trigonal LaCuCdP2 (space group P3m1, No. 156); BEEF-vdW; net magnetization 0.0 Bohr magnetons per atom
cubic Cs2LiLuBr6 (space group Fm-3m, No. 225); r2SCAN+rVV10; net magnetization 0.0 Bohr magnetons per atom
monoclinic YOI (space group C2/m, No. 12); r2SCAN+D4; net magnetization 0.0 Bohr magnetons per atom
rhombohedral Sc2O3 (space group R-3c, No. 167); r²SCAN; net magnetization 0.0 Bohr magnetons per atom
tetragonal Tl2BeSiTe4 (space group I-42m, No. 121); r2SCAN+rVV10; net magnetization 0.0 Bohr magnetons per atom
cubic NaNiH3 (space group Pm-3m, No. 221); r²SCAN; net magnetization 0.0 Bohr magnetons per atom
tetragonal Hf2PdH2 (space group I4/mmm, No. 139); r²SCAN; net magnetization 0.0 Bohr magnetons per atom
half-Heusler YNiSb; r2SCAN+rVV10; net magnetization 0.0 Bohr magnetons per atom
orthorhombic Li2MgSiS4 (space group Pmn2_1, No. 31); r²SCAN; net magnetization 0.0 Bohr magnetons per atom
YCuS2 (space group R3m); r²SCAN; net magnetization 0.0 Bohr magnetons per atom
β-HfNBr; r2SCAN+D4; net magnetization 0.0 Bohr magnetons per atom
hexagonal HfBeSi (space group P6_3/mmc, No. 194); r²SCAN; net magnetization 0.0 Bohr magnetons per atom